First-principles data

rev-vdW-DF2 gives an ordered monolayer of the carboxylic acid C11H5F17O2 (R-COOH → RCOO* + H*, R = 1H,1H,2H,2H-perfluorodecyl, H* on a surface anion) on bare wurtzite ZnO(10-10) (1.99 molecules per nm², 1 per cell) (remark: this kind of calculation missed its lab check; such changes were mostly too negative) a WF shift vs. uncoated substrate (flat-band vacuum-level step) of -0.35 eV.